Mg2Zn3S4Se (No. 119), (100) facet, 5.8 Å film
functional: HSE06
computed Eg^dir: 3.244 eV

PtPd4 (No. 87), (110) facet, 13.0 Å film
functional: PBEsol
DOS within ~0.2 eV of EF: 1.972 states/eV per atom